Computed values

polar o-HfO2 with 6.25% of the cations replaced by Ce, (001) film at 0% biaxial strain, one quasi-random Hf30Ce2O64 cell, uniform polarization reversal with the polar and spacer layers swapping roles; PBEsol (remark: the same calculation in r2SCAN+rVV10 missed its lab check; real films switch at far lower fields); intrinsic Ec from the steepest slope of the path (forward) 15.9 MV/cm; intrinsic coercive field from max. dE/dP along the path, backward switching 15.8 MV/cm
Al–Y co-doped polar o-phase Hf0.5Zr0.5O2 (Pca2_1) with Al on 3.12% and Y on 3.12% of cation sites, compensated by vacancies on 1.56% of O sites, stress-free, one quasi-random Hf15Zr15AlYO63 cell, uniform polarization reversal with the polar and spacer layers swapping roles; PBEsol (remark: the same calculation in r2SCAN+rVV10 missed its lab check; another path to the same state is lower; real films switch at far lower fields); intrinsic Ec from the steepest slope of the path (forward) 15.9 MV/cm; intrinsic coercive field from max. dE/dP along the path, backward switching 10.4 MV/cm
La–Al co-doped polar o-phase ZrO2 (Pca2_1) with La on 6.25% and Al on 6.25% of cation sites, compensated by vacancies on 3.12% of O sites, stress-free, one quasi-random Zr28La2Al2O62 cell, uniform polarization reversal with the polar and spacer layers swapping roles; r2SCAN (remark: the same calculation in r2SCAN+rVV10 missed its lab check; the polar phase is strongly distorted; includes an atom's hop to another site; real films switch at far lower fields); intrinsic Ec from the steepest slope of the path (forward) 11.5 MV/cm; intrinsic coercive field from max. dE/dP along the path, backward switching 10.2 MV/cm
wurtzite AlN with Mg on 25% of the cation sites and Ta on 12.5% of the cation sites, stress-free, one quasi-random Al30Mg12Ta6N48 cell, uniform polarization reversal through the layered hexagonal structure; LDA (remark: the same calculation in r2SCAN+rVV10 missed its lab check; real films switch at far lower fields); intrinsic Ec from the steepest slope of the path (forward) 9.8 MV/cm; intrinsic coercive field from max. dE/dP along the path, backward switching 8.7 MV/cm